| Crystal | Symmetry | Case | Theory | Result |
|---|---|---|---|---|
| Li3TbBi2 | P-3m1 | - | HSE06 | undoped Seebeck coefficient (300 K) 16 μV/K; undoped Seebeck coefficient (600 K) 5 μV/K; undoped Seebeck coefficient (900 K) -2 μV/K |
| Mg2SnSiN4 | I-42m | electrons as charge carriers | r²SCAN + spin-orbit coupling | Seebeck coefficient at 900 K (doping 1e+18 per cm³) -465 μV/K; Seebeck coefficient at 900 K (doping 1e+19 per cm³) -271 μV/K; Seebeck coefficient at 900 K (doping 1e+20 per cm³) -108 μV/K |
| MgGaRhO4 | P4_122 | 300 K | r²SCAN | cubic forces at classical thermal displacements percent of harmonic 14; four phonon percent of heat carrying phonons scattering 3; tunnelling percent of conductivity 1 |
| PtP2S6 | C2 | - | r²SCAN and r²SCAN+rVV10 | highest polar longitudinal frequency 601 cm-1 |